Calculated properties

He₂NiFeF₆ [No. 123] | r²SCAN+U | average volume per atom 11 Å3/atom
Ag₅Zn₂Fe₃O₁₀ [No. 5] | r2SCAN | mass density 6.82 g cm⁻³ | energy above the convex hull of competing phases 6 meV per atom | cohesive energy per atom 4.02 eV atom⁻¹ | density of states at the Fermi energy 0.07 per eV per atom
Pb3Th2Cl14 [C2] | PBE | average volume per atom 66 Å3/atom
Cs2AgCoF6 [Fm-3m] | r2SCAN | total magnetic moment per atom 0.0 Bohr magnetons per atom
TlFeBr3 [Immm] | r2SCAN | largest local moment 3.54 Bohr magnetons | μ_0M_s 0.00 T | magnetic energy difference ΔE = E_other − EFM (lowest-energy other order) -18.4 meV per magnetic atom
Li2CaBeN2 [Pnnm] | r2SCAN | mass density 2.24 g cm⁻³ | cohesive energy per atom 3.96 eV atom⁻¹
Er₃Cu₄Si₄ [No. 71] | PBE | mass density 7.91 g cm⁻³ | density of states at the Fermi energy 0.22 per eV per atom
B3 beryllium selenide | HSE06 | calculated direct gap Eg^dir 5.43 eV | mass density 4.27 g cm⁻³ | energy above the convex hull of competing phases -939 meV per atom [measured: smallest direct gap = 5.5 eV (zincblende, direct gap at zone centre), density = 4.315 g/cm³ (sphalerite)]
Bi₂Ge₃Te₆ [No. 8] | r²SCAN+D4 | mass density 6.68 g cm⁻³ | energy above the convex hull of competing phases 70 meV per atom [measured: Bi2Ge3Te6 (hexagonal, R-3m): density = 7.15 g/cm³ (experimental density)]
PSOF7 [P1] | r2SCAN | mass density 2.19 g cm⁻³ | energy above the convex hull of competing phases 17 meV per atom | cohesive energy per atom 3.84 eV atom⁻¹
V₂Co₁₀PdPt₃ [No. 25], double counting: fixed, kelvin: 600 | PBEsol+DMFT at 600 K with a fixed double counting, paramagnetic | charge gap of the paramagnetic DMFT solution 0.0 eV | mass renormalisation factor within DMFT 2.1 | Sommerfeld coefficient γ per formula unit from DMFT 188.7 mJ/(mol K²) | largest long-lived local moment along one axis in paramagnetic DMFT 1.1 Bohr magnetons | highest DMFT-calculated instantaneous local moment along the quantization axis 1.89 Bohr magnetons
As₂SO₄F₄ [No. 81] | r²SCAN+rVV10 | total magnetic moment per atom 0.0 Bohr magnetons per atom
K4IrO4 [C2/m] | r2SCAN | largest local moment 1.17 Bohr magnetons | μ_0M_s 0.00 T | magnetic energy difference ΔE = E_other − EFM (lowest-energy other order) -1 meV per magnetic atom
Tl₂AgAuCl₄ [No. 132] | HSE06 | calculated direct gap Eg^dir 2.68 eV
SrCa₂N₂ [No. 60] | r2SCAN | mass density 3.51 g cm⁻³ | energy above the convex hull of competing phases 60 meV per atom | cohesive energy per atom 3.91 eV atom⁻¹
ScNiB₂ [No. 62] | r2SCAN | E_f -0.7 eV atom⁻¹
TlFe₂OCl₅ [No. 127] | r²SCAN+U+rVV10 | largest local moment 3.54 Bohr magnetons | μ_0M_s 0.00 T | magnetic energy difference ΔE = E_other − EFM (lowest-energy other order) -312 meV per magnetic atom
LiGeBO₄ [No. 82] | r2SCAN | calculated direct gap Eg^dir 5.85 eV
Ca₂PtAu [No. 225] | r2SCAN | E_f -0.9 eV atom⁻¹
Ta4VO4 [Cmmm] | PBE | average volume per atom 12 Å3/atom
TbBiF₆ [No. 225] | HSE06 (remark: 4f levels left out) | calculated direct gap Eg^dir 6.80 eV
KNbS₂ [No. 194] | r2SCAN | mass density 4.04 g cm⁻³ | energy above the convex hull of competing phases -5 meV per atom | cohesive energy per atom 4.69 eV atom⁻¹
K₃Ac₂Te₄I [No. 166] | r²SCAN+rVV10 | total magnetic moment per atom 0.0 Bohr magnetons per atom
YCuS₂ [No. 19] | r2SCAN | mass density 4.20 g cm⁻³ | energy above the convex hull of competing phases 41 meV per atom | cohesive energy per atom 5.04 eV atom⁻¹